DFT results

With r2SCAN+D3(BJ), we obtain for RbTaSBr4 (C2, no. 5) a length of lattice vector a of 12.06 Å, a cell parameter along the b axis of 5.215 Å and a lattice parameter c of 7.335 Å. With HSE06 hybrid DFT, we obtain for the (11-20) surface of Cd2HgSSe2 (P3m1) (8.5 Å film) a surface energy σ of 0.3 J/m^2. Calculations on the (110) surface of Hf3TaFe4 (P4/mmm) (10.9 Å film) with r2SCAN meta-GGA yield a surface energy σ of 2.3 J/m^2. Calculations on the (110) surface plane of Ta2Ru (P4/mmm, no. 123) (6.7 Å thin film) with DFT-LDA yield a workfunction of 4.8 eV. Calculations on tin substituting for antimony (Sn_Sb) (next to 3 Pt) in Ba2PtCuSb2 (P-6m2, no. 187) (site fraction 1/8) with DFT (PBEsol) yield a ΔE_sub of 0.7 eV. Calculations on zinc substituting for copper (Zn_Cu) in CaCuO2 (P4/mmm, no. 123) (site fraction 1/8) with HSE06 hybrid DFT yield a DOS within ~0.4 eV of E_F of 0.130 states/eV per atom. With HSE06 hybrid DFT, we obtain for a 2D sheet of CoCl3 (cobalt trichloride) an IP of 8.4 eV. With DFT-LDA, we obtain for the (010) surface of CdZn3S2Se2 (Cm) (5.9 Å film) (remark: doubtful: it includes the strain energy of another functional's geometry) a surface energy σ of 0.6 J/m^2. Calculations on Cd9Hg6Te2Se13 (Cm) (far pair) with HSE06 hybrid DFT yield a theoretical largest E_g near the Fermi energy of 0.727 eV, a theoretical E_gap (HOMO-LUMO) of 0.727 eV and an energy of the pair relative to the two isolated defects of -0.141 eV. With r2SCAN+SOC, we obtain for a sheet of HfTaS2Se2 (Cm) (2 layers) a DOS within ~0.2 eV of E_F of 0.378 states/eV per atom. With PBEsol+DMFT, we obtain for antimony substituting for silicon (Sb_Si) in Co2FeSi (Fm-3m, no. 225) (site fraction 1/8) a long-time d-shell moment in the paramagnet (maximum over sites) of 2.525 μB and a max. instantaneous d moment of 2.725 μB. With HSE06 hybrid DFT, we obtain for RuFeRhGa (F-43m, no. 216) (remark: doubtful: it includes the strain energy of another functional's geometry) an E_form of -0.6 eV atom⁻¹. With HSE06 hybrid DFT, we obtain for the neutral platinum self-interstitial (Pt_i) in YPtAu2 (I-4m2, no. 119) (36-atom supercell, referenced to the pure elements) (remark: doubtful: it includes the strain energy of another functional's geometry) a formation energy of 2.1 eV. Calculations on In3WO3F3 (R3, no. 146) with rSCAN yield a hole effective mass (harmonic mean over directions) of 1.163 m₀. With WC, we obtain for a neutral zirconium vacancy defect (Vac_Zr) (site 1 of 3) in Zr5S8 (C2/m, no. 12) (in the zirconium-rich limit, using a cell of 26 atoms) (remark: doubtful: it includes the strain energy of another functional's geometry) a formation energy of 2.6 eV. With DFT (PBEsol), we obtain for a neutral Ar interstitial in PbSn5Se6 (C2/m) (36-atom cell, from the pure elements) a formation energy of 3.0 eV.